{"formula": "Cr3Si-type SnMo₃", "xc": "SOGGA", "E_f [eV atom⁻¹]": 0.0}
{"formula": "AlNi₆Mo₅", "sg": "Immm", "case": "on the lattice of Fe5Ni6Al", "xc": "HSE03", "calculated VBM–CBM gap [eV]": 0.0}
{"formula": "BiInCsH", "sg": "P3m1", "case": "+2% biaxial strain in the (0001) plane", "xc": "r2SCAN", "cell volume per atom [Å³/atom]": 34}
{"formula": "Cu2CoI4", "sg": "Fmm2", "case": "+2.25% biaxial strain in the (001) plane", "xc": "HSE06", "magnetization M [Bohr magnetons per atom]": 0.0}